Simulation summary

We ran HSE06 + transition-state theory with r2SCAN prefactors on a-In₂O₃:O_i (avg. over sites) (remark: a learned potential made the glass; not checked against measurements; it may sooner change its charge at most sites; a lower hop is often missed; leaves out hops that are too fast for the theory, which lowers the mean) and found that its log10 of the excess oxide-ion jump frequency per second via the lowest-barrier path, q = -2, at 100 °C is 0.8, its log10 of the excess oxide-ion jump frequency per second via the lowest-barrier path, q = -2, at 250 °C is 4.3 and its log10 of the excess oxide-ion jump frequency per second via the lowest-barrier path, q = -2, at 400 °C is 6.2.

We ran RPBE ΔSCF on r2SCAN+rVV10 geometries on a Si atom (in ClH2Si; bonded to 2 H and Cl, and to 5 Cu of the surface) of the adsorbed product of the step SiH2Cl2 → SiH2Cl* + Cl* on Cu(110) (clean surface) (areal coverage of 0.93 per square nanometer) (remark: not checked against measurements; the product may have lower forms) and found that its Si 2p3/2 CLS (reference: Si bonded to 2 H and 2 Cl in SiH₂Cl₂ gas, adsorbate-free surface WF added) is -3.75 eV.

We ran r2SCAN+rVV10 on rescaled PBEsol geometries on a (243) slab of cubic Co [Fm-3m, No. 225] (non-reconstructed, misoriented from the (111) plane) (remark: not checked against measurements) and found that its vacuum work function is 4.74 eV. Measurements on Co (fcc, Fm-3m) find a work function of 5 eV.

We ran DD-r2SCAN on a vacancy of Ca in CaF2 [Fm-3m] (net spin 0 μB at charge 0 and 1 μB at charge -1) (remark: a lower electronic state was found; one vibration describes it poorly; such barriers missed their lab check, and real ones can be far lower) and found that its classical activation energy for hole capture at charge -1, from the CC diagram is 0.14 eV and its Marcus barrier for hole capture in charge state -1 is 0.17 eV.

We ran transition-state theory with Eckart tunneling on ωB97M-V//ωB97X-D3(BJ) on the gas-phase reaction SiBrI₃ + HI → SiI₄ + HBr (remark: this method missed its lab check on rates) and found that its log10 of the high-pressure-limit rate constant (cm³ molecule⁻¹ s⁻¹) at 100 °C is -38.9, its log10 of the high-pressure-limit rate constant (cm³ molecule⁻¹ s⁻¹) at 200 °C is -33.5, its log10 of the high-pressure-limit rate constant (cm³ molecule⁻¹ s⁻¹) at 300 °C is -29.9 and its log10 of the high-pressure-limit rate constant (cm³ molecule⁻¹ s⁻¹) at 400 °C is -27.4.

When the gas-phase protolysis Ni(acac)2 + HN(CH3)2 → Ni(N(CH3)2)(acac) + Hacac (Hacac: acetylacetone (enol), acac: acetylacetonate) is calculated with ωB97X-D3(BJ), the R_H–N (reacting bond in reactant 2) is 1.01 Å and the Mayer bond order (MBO) of the reactive H–N bond in the second reactant is 0.98.

We ran r2SCAN+rVV10 on the reaction O-H* + Ni(iPr-amd)2 → O-Ni(iPr-amd)* + HiPr-amd (first ligand exchange; iPr-amd = N,N'-diisopropylacetamidinato) on alpha-cristobalite SiO₂ (101) surface, single silanol coverage 4.9 /nm² (lateral cell area of 1.63 nm²) and found that its change in zero-point energy on adsorption, before reaction is 0.04 eV and its zero-point energy correction to the reaction energy from the separated reactants to the separated products is 0.05 eV.

When a pair made of an As substitutional on N and a N vacancy in wurtzite GaN [P6₃mc, No. 186] (total spin moment of 1 μB in the 0 charge state and 0 μB in the -1 charge state) is calculated with HSE06 (remark: such barriers missed their lab check, and real ones can be far lower), the ΔEb for electron capture, q = 0 (classical, from potential energy curves along the configuration coordinate) is 0.03 eV, the Marcus activation energy for electron capture by the defect in charge state 0 is 0.03 eV, the classical activation energy for hole capture at charge -1, from the CC diagram is 2.44 eV and the Marcus barrier for hole capture in charge state -1 is 1.60 eV.

We ran HSE06-D3(BJ)//r2SCAN+rVV10 on the etch step (*N)2(*NH)SiCl + HF(g) → (*N)(*NH)SiClF + *NH (HF breaking the Si-N back bond (to *N)) on β-Si₃N₄(0001) with 6.0 × 10¹⁴ Cl/cm² and 6.0 × 10¹⁴ NH/cm² (1.50 nm² slab model) (remark: one edge is a state of the slab's back) and found that its calculated E_gap (thin slab, incl. surface states, before reaction) is 4.97 eV, its E_HOMO (slab, before reaction, vs. vacuum) is -7.06 eV, its vacuum-aligned LUMO level of the starting slab is -2.09 eV and its calculated energy gap Eg of the thin slab with its surface states after reaction, before product desorption is 4.98 eV.

We ran binary-encounter-Bethe (BEB) theory on G0W0 levels//ωB97X-D3(BJ) on gaseous GeF2(NH2)2 (name: diaminodifluorogermane) (remark: not checked against measurements) and found that its electron energy at which the ionization cross section peaks is 92 eV.

When a pair made of a B substitutional on Ga and an As vacancy in cubic GaAs (spin state with total moment 0 μB for defect charge +1 and 1 μB for defect charge 0, metastable form of the defect at charge 0) is calculated with HISS (remark: such values missed their lab check), the vertical emission energy for radiative electron capture at charge state +1 is 0.41 eV, the optical ionization energy (vertical) for electron detrapping from charge 0 is 0.79 eV, the classical (Franck-Condon) emission energy for radiative hole capture at charge 0 is 0.93 eV and the E_opt (vertical), hole photoionization to the valence band from charge +1 is 1.31 eV.

When carbon trapped by the titanium vacancy in hexagonal Ti₅Si₃ [P6₃/mcm, No. 193] (C at V_Ti, lowest-energy of the inequivalent Ti sites, CN = 5 Ti, E_f of V_Ti included, μ_C from CH₄ releasing H₂, μ_Ti from pure Ti) is calculated with PBEsol on rescaled r2SCAN geometries (remark: not checked against measurements; a site further from the vacancy may bind it more), the solution energy without ZPE correction is 3.81 eV and the ZPE-corrected solution energy (ZPE from r2SCAN) is 3.25 eV.

When Li on Ga's site next to Ti on Ga's site in β-Ga2O3 [C2/m] (charge 0, spin 1/2, on the Ga site with 4 O at a mean 1.84 Å and the Ga site with 6 O at a mean 2.00 Å, about C1 symmetry, nucleus: Ga with 4 O at 1.83 to 1.86 Å, 3.31 Å from the atom with the most spin) is calculated with HSE06 (remark: the sign means little, as η is near 1), the ⁶⁹Ga quadrupole coupling constant is 16.2 MHz and the asymmetry parameter η is 0.91.

We ran DD-PBE0 on HSE06 geometries on a pair made of a Ba substitutional on Hf and a F substitutional on O in monoclinic HfO₂ (charge 0, spin 1/2, on the O site with 3 Hf at a mean 2.08 Å, about C1 symmetry, nucleus: O with 1 O at 2.04 Å and 4 Hf at 2.13 to 2.76 Å, with the most spin) (remark: this charge is never the stable one) and found that its isotropic hyperfine parameter a for ¹⁷O is -80.7 MHz, its anisotropic ¹⁷O hyperfine coupling constant b (A∥ = a + 2b) is -85.8 MHz, its ¹⁷O quadrupole coupling constant is -7.43 MHz and its site spin magnetisation (Voronoi-cell integration) is 0.521 electrons.

We ran rev-vdW-DF2//r2SCAN+rVV10 on the etch step H2O2(g) → H2O (near the surface, with no covalent bond to it) + O (on the site's own Si and its neighbour Si), with the surface's Si-Si parted (the first reaction of H2O2 near the Si-Si back bond of (*Si)(*SiH)2SiF) on Si(110) surface with each topmost Si atom bonded to one H atom (1.25 nm² slab model) (remark: r2SCAN+rVV10 missed its lab check on barriers; a structure isn't fully relaxed; another bond may react more easily) and found that its activation energy Ea with respect to the adsorbed reactant state is 0.46 eV, its ΔE‡ measured from the separated reactants is 0.19 eV, its ΔE‡_rev is 4.94 eV and its Ea,overall (largest value of later-state energy minus earlier-state energy) is 0.46 eV.

When a pair made of an Al substitutional on Hf and a Si substitutional on Hf in HfZrO₄ [Pc, No. 7] (alloy with ordered site occupancies, energetically preferred defect structure taken separately for each charge) is calculated with DD-r2SCAN (remark: not checked against measurements), the relaxation volume (charge state -1, electron reservoir at the VBM) is 1.1 Å³, the relaxation volume in charge state -1 with the Fermi level at the conduction band minimum is -1.1 Å³, the slope of defect formation energy vs. (001) biaxial tensile strain, charge state -1, Fermi level at VBM is -90 meV/% and the formation energy strain slope, uniaxial tension ∥ [100], q = -1, EF − E_VBM = 0 is -81 meV/%.

When an In atom (bonded to 4 O; to 6 O without the defect; 2.04 Å from the defect) at an O vacancy (charge 0; the missing O was bonded to 2 In and 2 Ga; nearest metals Ga at 1.7 Å, Ga at 1.8 Å, In at 2.0 Å, In at 2.4 Å and In at 3.5 Å) in In-Ga-Zn oxide (amorphous, 3:2:1 metal atomic ratio) is calculated with HSE06 on r2SCAN geometries (remark: such values missed their lab check, which had only other elements; a learned potential made the glass; includes a lasting rearrangement of the glass; the sign means little, as η is near 1), the quadrupole coupling constant C_Q of ¹¹⁵In is -323 MHz.

We ran LAK on r2SCAN geometries on an O atom (bonded to 4 In; 3.06 Å from the defect) at an O vacancy (charge +2; the missing O was bonded to 3 In and 1 Ga; nearest metals Ga at 2.3 Å, In at 2.6 Å, In at 2.6 Å, In at 2.6 Å and Zn at 2.7 Å) in In-Ga-Zn oxide (amorphous, 4:1:1 metal atomic ratio) (remark: such values missed their lab check; a learned potential made the glass) and found that its ¹⁷O C_Q is -2.43 MHz.

We ran r2SCAN on an O atom (bonded to 1 In and 2 Ga; 2.75 Å from the defect) at an O vacancy holding one H (charge +1; as H on metal; the missing O was bonded to 3 Ga; nearest metals Ga at 1.8 Å, Ga at 2.0 Å, Ga at 2.5 Å, Ga at 3.4 Å and In at 3.6 Å) in In-Ga-Zn oxide (amorphous, 1:4:1 metal atomic ratio) (remark: such values missed their lab check; a learned potential made the glass) and found that its ¹⁷O C_Q is 5.57 MHz and its electric field gradient asymmetry parameter is 0.61.

We ran RPBE on r2SCAN+rVV10 geometries on one Cs atom on free-standing monolayer 1H-MoS2 with three empty S columns about one ring (remark: the same calculation in r2SCAN+rVV10 missed its lab check) and found that its binding energy at the most stable site, relative to the free atom (positive = bound) is 3.02 eV, its energy of the transition state for crossing the sheet, with the free atom as zero is 3.90 eV, its energy at the most stable site relative to an adatom on the pristine sheet is -1.63 eV and its transition-state energy for passing through the sheet, relative to an adatom on the pristine sheet is 5.28 eV.

We ran RPBE on cubic VC [Fm-3m, No. 225] ([100] tensile deformation with full transverse and shear relaxation) and found that its true stress at 1% elongation is 5.26 GPa and its true stress at 2.5% elongation is 12.1 GPa.

We ran PBEsol on HSE06 geometries on a pair made of an Al substitutional on Mg and a B substitutional on Mg in periclase (MgO) (charge +1, spin 1/2, about Cs symmetry, nucleus: O with 1 B at 1.53 Å and 5 Mg at 2.09 to 2.38 Å, 1.53 Å from the atom with the most spin) and found that its isotropic hyperfine parameter a for ¹⁷O is -71.7 MHz, its anisotropic ¹⁷O hyperfine coupling constant b (A∥ = a + 2b) is -4.65 MHz, its ¹⁷O quadrupole coupling constant is -4.25 MHz and its site spin magnetisation (Voronoi-cell integration) is 0.039 electrons.

We ran ωB97M-V/C-PCM//B3LYP-D4 on the splitting of the germanium–oxygen bond of Ge(OH)₃-OSiH₃, a cluster mimicking the oxide formed from SiGe, by a water molecule in aqueous solution (microsolvated by 2 additional waters, in pure water, associative channel) (remark: this method missed its lab check; the change with temperature is unreliable) and found that its log10(k_Eyring/s⁻¹) per bond at 80 °C in pure water is 0.8 and its log10(k_Eyring/s⁻¹) per bond at 160 °C in pure water is 1.1.

When an O atom (bonded to 2 Ga and 1 Zn; 2.82 Å from the defect) at interstitial H (charge -1; as H on metal; nearest metals Ga at 1.8 Å, Zn at 1.8 Å, Zn at 2.8 Å, In at 2.9 Å and Ga at 3.1 Å) in amorphous In-Ga-Zn oxide (In:Ga:Zn = 1:3:2) is calculated with HSE06 on r2SCAN geometries (remark: such values missed their lab check; a learned potential made the glass; usually not the lowest form at this charge), the ¹⁷O C_Q is 4.67 MHz.